Calculated properties

V2Nb2C3Si in P3m1, Ti substituting for V (site 3 of 4), 25% Ti | r²SCAN+SOC | N(E) within ~0.4 eV of EF: 0.460 states/eV per atom
SrMg3Cu8 in P3m1, Mn substituting for Cu (next to 6 Cu, 3 Mg and 3 Sr), 1 in 24 | DFT-PBEsol | N(E) within ~0.4 eV of EF: 0.403 states/eV per atom | spin polarisation in the vicinity of the Fermi level: -9.91 % | total spin magnetic moment of the cell: 3.885 Bohr magnetons | highest spin magnetic moment among all atomic sites: 3.570 Bohr magnetons
NbV2 in P63/mmc | WC | N(E) within ~0.4 eV of EF: 1.035 states/eV per atom
V2RhGa intermetallic in I4/mmm, In-for-Ga substitution (In_{Ga}), substituted fraction x = 1/8 | DFT-r2SCAN | N(E) within ~0.4 eV of EF: 0.685 states/eV per atom
K2TaSnO6 (potassium tantalum tin oxide) in Fm-3m | mBEEF | N(E) within ~0.4 eV of EF: 0.515 states/eV per atom
Ti3Ru4Al intermetallic in Pmmm, Pt-for-Ru substitution (Pt_{Ru}) (next to 4 Al and 4 Ti), substituted fraction x = 1/16 | DFT-HSE06 | N(E) within ~0.4 eV of EF: 0.175 states/eV per atom
Ti4O5 (titanium oxide) in I4/m | DFT-r2SCAN | N(E) within ~0.4 eV of EF: 0.481 states/eV per atom
Y2Pt3PdGa4 intermetallic in P-4m2 | DFT-r2SCAN | N(E) within ~0.4 eV of EF: 0.522 states/eV per atom
L12 Fe3Ga in Pm-3m | DFT-HSE06 | N(E) within ~0.4 eV of EF: 0.383 states/eV per atom | spin polarisation in the vicinity of the Fermi level: -43.13 % | highest spin magnetic moment among all atomic sites: 2.827 Bohr magnetons; vs measured: Fe3Ga (Fm-3m): ordered moment 2.18 μB (for Fe, 298 K, site D)
Sc2Rh3Sn2 in R3m, Si substituting for Sn (11-fold site), 1 in 8 | TM | N(E) within ~0.4 eV of EF: 0.437 states/eV per atom
Ba4ScNb3O12 (barium scandium niobium oxide) in Im-3m | r²SCAN+D3(BJ)-ATM | N(E) within ~0.4 eV of EF: 0.249 states/eV per atom
IrCo2Ni in I-4m2, neutral Ni vacancy, 32-atom cell | DFT-r2SCAN | N(E) within ~0.4 eV of EF: 0.790 states/eV per atom | spin polarisation in the vicinity of the Fermi level: -46.91 % | total spin magnetic moment of the cell: 44.88 Bohr magnetons | highest spin magnetic moment among all atomic sites: 2.143 Bohr magnetons
La2Ni3PtSi4 (lanthanum nickel platinum silicide) in P-4m2 | r²SCAN+rVV10 | N(E) within ~0.4 eV of EF: 0.528 states/eV per atom
Hf2RuSi2 in P4/mbm | BLYP | N(E) within ~0.4 eV of EF: 0.408 states/eV per atom
Hf2TaNbGe2 in Immm | r²SCAN+SOC | N(E) within ~0.4 eV of EF: 0.445 states/eV per atom
CaMgAl in P-62m | TM | N(E) within ~0.4 eV of EF: 0.524 states/eV per atom
MoSi2-type Ti2Pd in I4/mmm, W-for-Ti substitution (W_{Ti}), substituted fraction x = 1/18 | HSE12 | N(E) within ~0.4 eV of EF: 0.432 states/eV per atom
KV3Sb5 (potassium vanadium antimonide) in P6/mmm, Ga-for-Sb substitution (Ga_{Sb}) (6-fold site), substituted fraction x = 1/15 | DFT-PBEsol | N(E) within ~0.4 eV of EF: 0.559 states/eV per atom
Nb5Au intermetallic in P2/m | vdW-DF2 | N(E) within ~0.4 eV of EF: 0.955 states/eV per atom
ordered Zr6IrTe1.5Se0.5 in P-6 | DFT-PBEsol | N(E) within ~0.4 eV of EF: 0.697 states/eV per atom | mixing enthalpy with respect to P-62m Zr6IrTe2 and P-62m Zr6IrSe2: 5.165 meV/atom
InCu3Au4Sn4 intermetallic in C2/m | r²SCAN+SOC | N(E) within ~0.4 eV of EF: 0.331 states/eV per atom
RuCo5Ni4 intermetallic in Pm | DFT-r2SCAN | N(E) within ~0.4 eV of EF: 0.742 states/eV per atom | spin polarisation in the vicinity of the Fermi level: -51.60 % | highest spin magnetic moment among all atomic sites: 1.992 Bohr magnetons
CaYZn4 intermetallic in Immm, neutral Y self-interstitial (Y_{i}), 24-site supercell | r²SCAN+rVV10+SOC | N(E) within ~0.4 eV of EF: 0.569 states/eV per atom
Sn3Ge3Si8 in P1, neutral Ge-on-Si antisite (Ge_{Si}) (site 2 of 8), 42-site supercell | DFT-HSE06 | N(E) within ~0.4 eV of EF: 0.017 states/eV per atom